Formula, Space group, System, Functional, Remark, Result
"fluorinated anatase TiO2(101), with 10.3 F per nm²", -, "reaction TiCl* + F* + HCl(g) → TiCl2* + HF(g) at a top Ti atom (originally bonded to 4 O and 2 F), 1.16 nm² surface cell", HSE06-D3(BJ)//r2SCAN+rVV10, not checked against measurements; a state may be metastable, reaction energy of the ligand's uptake 0.21 eV
"dried a-SiO2 with strained, exposed Si atoms and 1.4 free OH groups per nm²", -, "Zr atom (in C9H24N3Zr; bonded to 3 N, and to 3 O of the surface) of reacted Zr(NEtMe)4 (split into C9H24N3Zr (on O and Si) and C3H8N (on Si)), surface coverage 0.69 nm⁻²", r2SCAN ΔSCF on r2SCAN+rVV10 geometries, "its lab check passed, but had no case like this; one small patch, and a learned potential made the glass; the surface is metastable, as it has a lower form; its calibration, in a metal, may not carry over; other products may be lower; less sure for a transition metal in a compound", zirconium 3d5/2 ionisation energy referred to the adsorbate-free surface's vacuum level after calibration against a single measured line 186.16 eV
beta-silicon nitride, -, "As on the N site (AsN), charge -1, spin 1/2, on the N site with 3 Si at a mean 1.74 Å, about C1 symmetry, nucleus: N with 3 Si at 1.70 to 1.77 Å, 1.77 Å from the atom with the most spin", PBEsol on HSE06 geometries, this charge is never the stable one, a_iso(¹⁴N) 49.6 MHz; b(¹⁴N) in A∥ = a + 2b 1.60 MHz; e²Qq/h (¹⁴N) -2.22 MHz; Voronoi atomic spin population ρ 0.055 electrons
gas-phase EI fragmentation pathway BHBr2 + e⁻ → BHBr + Br⁺ + 2e⁻, -, -, B2GP-PLYP-D3(BJ)//ωB97X-D3(BJ), not checked against measurements, minimum energy thermochemically required for the reaction at 0 K 16.01 eV
C2/m β-Ga2O3 as a free-standing (100) film of 8 cation layers, -, "Miller indices referred to a 12.2 × 3.0 × 5.8 Å cell, clean surface", r2SCAN+rVV10, not checked against measurements; the k-mesh can miss a band edge, "electron affinity from the bulk CBM, averaged over both surfaces 4.39 eV"
the gas-phase dissociation WH2F3⁺ → WHF3⁺ + H, -, -, ωB97M-V//ωB97X-D3(BJ), not checked against measurements, dissociation energy at 0 K 2.10 eV
Ni3Al4, Ia-3d, -, RPBE//rev-vdW-DF2, -, heat of formation -0.6 eV atom⁻¹
the gas-phase dissociative ionization e⁻ + RuH(PF3)3 → Ru(PF3)3⁺ + H + 2 e⁻, -, -, B2GP-PLYP-D3(BJ)//ωB97X-D3(BJ), not checked against measurements, minimum energy thermochemically required for the reaction at 0 K 10.25 eV
wurtzite-type Al0.75Sc0.25N with yttrium substituted on 16.7% of the cation sites, -, "(0001) epitaxial film, biaxial strain of +1%, alloy modelled by one Al28Sc12Y8N48 SQS, spatially uniform P reversal passing through hexagonal BN-like layers", GGA-PBEsol, not checked against measurements, "energy barrier for polarization reversal 142.3 meV per formula unit; energy of the polarization-reversed state with respect to the starting state, for a fixed dopant arrangement -0.2 meV per formula unit"
single Si-for-Pt substitution in the uppermost atomic plane of Pt(111), -, -, r2SCAN+rVV10 on rescaled rev-vdW-DF2 geometries, the same calculation in rev-vdW-DF2 missed its lab check on pure metals, E_f(Si_Pt) with respect to solid Si and Pt -1.60 eV; energy of segregation from the corresponding site 4.6 Å deep to this site (negative if favorable) -0.16 eV
"Si(100)-(2×1), with one H on each dimer atom", -, "surface Si atom (bonded to 3 Si, and to Mo of the adsorbate; 0.1 Å above the adsorbate-free surface's top heavy atom) beside the adsorbed product of the step Si-H* + Mo(NtBu)2(NMe2)2 → Si-Mo(NtBu)2(NMe2)* + HNMe2, coverage 0.85 per nm²", r2SCAN+rVV10, the product may have lower forms, minimum Si–Si bond length 2.37 angstrom; longest Si–Si bond 2.42 angstrom; Si(surface)-Mo(adsorbate) bond distance 2.62 angstrom
interstitially dissolved H in the subsurface region of NiSi(111) terminated by Ni and Si, -, "axes b < a < c, 1.3 H atoms/nm², most stable site 2.15 to 4.3 Å deep", rev-vdW-DF2, -, lowest of the three H normal-mode frequencies in a rigid host 577 cm^-1; wavenumber ν̃ of the second highest of three localised hydrogen vibrations in a static lattice 802 cm^-1; highest of the three H normal-mode frequencies in a rigid host 1074 cm^-1